First-principles data

Compound  Space group  System  Functional  Remark  Result
β-tellurium trioxide  -  at 2 GPa  sX-LDA  -  computed smallest valence-to-conduction band gap at the same k-point 2.911 eV
RbLiWO4  I-4  -  r²SCAN  without LO-TO splitting  ω_max(Γ) 963 cm⁻¹
BeCd2Zn2S5  Imm2  -  GGA-PBEsol  -  hole effective mass (harmonic mean over directions) 0.376 m_0; Voigt–Reuss–Hill shear modulus 28.58 GPa; E_VRH 75.94 GPa; νH 0.329; polycrystalline longitudinal sound velocity 5.083 km s⁻¹
Y2Au2Ga  Cmmm  -  GGA-PBEsol  -  cell volume per atom 21.6 Å3/atom
LaAu2AgGa2  P-3m1  -  MACE-MPA-0 (machine-learned potential)  -  min. optical phonon freq. at Γ (imag. as negative) 47.25 cm⁻¹
InGaSe2  P3m1  at 1.5 GPa  rVV10  -  cell volume per atom 26.8 Å3/atom
ordered Ga0.5Al0.5Bi  R3m  -  WC  -  computed VBM–CBM gap 0.00 eV
tetragonal scheelite bismuth vanadate  -  +1% uniaxial strain along [001]  r2SCAN+D3(BJ)  -  elastic strain energy 0.502 meV/atom; uniaxial stress (tension positive) 1.272 GPa
Ba2Ag5BiSe5S  Cm  -  DFT-LDA  -  computed VBM–CBM gap 0.75 eV
Nb3Ru4Cu  I4/mmm  -2.4% biaxial strain in the (001) plane  HSE  -  cell volume per atom 14.5 Å3/atom
Zn3NF3  Pm-3m  -  r²SCAN  -  D_calc 5.783 g cm⁻³; mean nearest-neighbor separation 2.125 angstrom; cell parameter a 4.249 angstrom; average Zn-site bond length (6 nearest neighbors) 2.125 angstrom
Pb3GeO6  R-3  -  AM05  -  cell volume per atom 13.8 Å3/atom